Compound & Space group & Case & Functional & Remark & Result \\
\hline
zinc and silicon co-doped GaN, rocksalt phase, at 4.17% and 4.17% of the cation sites, respectively & - & fully relaxed, single Ga₄₄Zn₂Si₂N₄₈ SQS & r2SCAN+rVV10 & - & effective CN of N 5.9; mean bond length of nitrogen atoms 2.094 Å \\
tetragonal (P42/nmc) HfO2 with Mo on 6.25% of the cation sites and compensating vacancies on 3.12% of the cation sites & - & stress-free, one quasi-random Hf29Mo2O64 cell & DFT (LDA) & not checked against measurements; the tetragonal cell is distorted, and is tetragonal only on average & shortest lattice parameter of the pseudocubic cell 5.002 Å; intermediate pseudo-cubic cell parameter 5.024 Å; maximum pseudocubic lattice parameter 5.114 Å \\
the gas-phase reaction [Al(vinyl)3]2 → 2 Al(vinyl)3 & - & - & ωB97M-V//PBE0-D3(BJ) & not checked against measurements & heat of dissociation at 298 K 98.6 kJ mol⁻¹; reaction Gibbs free energy at 298 K and 1 bar 47 kJ mol⁻¹; reaction Gibbs free energy at 500 K and 1 bar 12 kJ mol⁻¹; reaction Gibbs free energy at 700 K and 1 bar -22 kJ mol⁻¹ \\
N on O's site in amorphous InGaZnO4 of low density (5.53 g/cm³) & - & charge 0, with N bonded to Ga at 1.87 Å, Zn at 1.95 Å, In at 2.17 Å & DFT (r2SCAN) & a learned potential made the glass & Bader partial charge on that nitrogen -1.18 e \\
the gas-phase ion-pair formation e⁻ + SnMe3(O2CH) → SnMe3⁺ + O2CH⁻ + e⁻ & - & - & r2SCAN-D4//ωB97X-D3(BJ) & not checked against measurements & thermochemical onset at 0 K 7.13 eV \\
tetragonal (P42/nmc) HfO₂ co-doped with La on 3.12% and Al on 3.12% of the cation sites, with compensating vacancies on 1.56% of the O sites & - & fully relaxed, single Hf₃₀LaAlO₆₃ SQS & DFT-PBEsol & not checked against measurements; the tetragonal cell is distorted, and is tetragonal only on average & shortest lattice parameter of the pseudocubic cell 5.071 Å; intermediate pseudo-cubic cell parameter 5.094 Å; maximum pseudocubic lattice parameter 5.105 Å \\
gaseous RuF2(NH2)⁺ & - & triplet, cation of: amidodifluororuthenium & ωB97M-V//ωB97X-D3(BJ) & the singlet is spin-contaminated, so the true gap is probably about twice this & ΔE(triplet → singlet) excluding zero-point energy 0.37 eV \\
gaseous Cu(O2CH)2 & - & name: bis(formato)copper & r2SCAN-D4//ωB97X-D3(BJ) & not checked against measurements & vertical ionization potential 9.69 eV; adiabatic ionisation potential (AIP) 9.25 eV \\
palladium silicide (Pd₂Si) & P-62m & suspended 0.96 nm diameter [0001]-oriented nanowire, 18 atoms per unit cell, composition Pd₁₂Si₆, T = 300 K, transport along the wire axis & RPBE on rescaled r2SCAN geometries & not checked against measurements & ballistic electrical conductance for a chemical potential shift of -0.2 eV 5.56 G₀; ballistic electrical conductance for a chemical potential shift of -0.1 eV 6.07 G₀; ballistic electrical conductance for a chemical potential shift of +0.1 eV 4.65 G₀; ballistic electrical conductance for a chemical potential shift of +0.2 eV 5.18 G₀ \\
Br + Tc system (two neutral atoms in free space) & - & lowest electronic state found, head-on collision, vs. center-of-mass energy & scalar-relativistic PBE0 & not checked against measurements & distance of closest approach at 1 eV 1.827 Å; distance of closest approach at 3 eV 1.755 Å; distance of closest approach at 10 eV 1.604 Å; distance of closest approach at 30 eV 1.395 Å; distance of closest approach at 100 eV 1.131 Å; distance of closest approach at 300 eV 0.887 Å \\
hafnium oxide (HfO₂) & Pca2₁ & hydrogen interstitial defect paired with silicon on the hafnium site (Hᵢ–Si_Hf), charge -1, C1 symmetry, atom: the defect's H, with 1 Si as neighbours & DFT (r2SCAN) & - & largest wavenumber from the one-atom partial Hessian (rest of the lattice frozen) 2699 cm-1; Einstein wavenumber along the intermediate principal axis (all other atoms fixed) 937 cm-1; Einstein-oscillator wavenumber ν̃_E for one atom vibrating along its axis of smallest force constant in an otherwise rigid lattice 892 cm-1 \\
reaction 7/2 [AlH(CH3)2]2(g) + TiF4(g) → TiAl2(s) + 4 Al(CH3)2F(g) + AlH2(CH3)(g) + 5 CH4(g) & - & - & ωB97M(2) with measured sublimation enthalpies and rev-vdW-DF2's formation energy of the solid & the same calculation in ωB97M-V missed its lab check & heat of reaction at 298 K (ΔH) -1.81 eV \\
low quartz (silica) & - & fluorine on the oxygen site paired with arsenic on the silicon site (F_O–As_Si), charge-state-specific ground-state geometry & hybrid DFT (HSE06) & the pair may not be bound; not checked against measurements & Fermi level above E_V at which the stable charge state changes between +2 and 0, for a hydrostatic volume change of -1.5% 1.720 eV; Fermi level above E_V at which the stable charge state changes between +2 and 0, for a hydrostatic volume change of +1.5% 1.585 eV; thermodynamic transition level ε(+2/0) relative to the valence band maximum under -2% biaxial strain in the (001) plane 1.839 eV; thermodynamic transition level ε(+2/0) relative to the valence band maximum under +2% biaxial strain in the (001) plane 1.463 eV; CTL (+2/0) from the valence band edge at -1% strain, [100] uniaxial loading, most favourable orientation 1.708 eV; CTL (+2/0) from the valence band edge at +1% strain, [100] uniaxial loading, most favourable orientation 1.615 eV \\
F⁻ production by DEA to gas-phase SbOF₃ with SbOF₂ as the neutral fragment & - & - & r2SCAN-D4//ωB97X-D3(BJ) & not checked against measurements & thermochemical onset at 0 K 0.36 eV \\
initial complex of ZrF₄ with Zn(C₂H₅)₂ on the gas-phase ligand-exchange pathway to Zr(C₂H₅)F₃ + Zn(C₂H₅)F & - & 2S+1 = 1 & PW6B95-D3(BJ)//ωB97X-D3(BJ) & not checked against measurements & enthalpy relative to the separated reactants at 298 K -22.3 kJ mol⁻¹ \\
gaseous Mo(PhEt) & - & name: (ethylbenzene)molybdenum & binary-encounter-Bethe (BEB) theory on Hartree-Fock orbitals with an ωB97M-V threshold & not checked against measurements; Hartree-Fock's electronic state may differ from DFT's & total ionization cross section at an incident electron energy of 50 eV 27.1 Å²; total ionization cross section at an incident electron energy of 70 eV 27.9 Å²; total ionization cross section at an incident electron energy of 100 eV 26.6 Å²; total ionization cross section at an incident electron energy of 200 eV 20.6 Å²; total ionization cross section at an incident electron energy of 500 eV 11.9 Å²; total ionization cross section at an incident electron energy of 1000 eV 7.16 Å² \\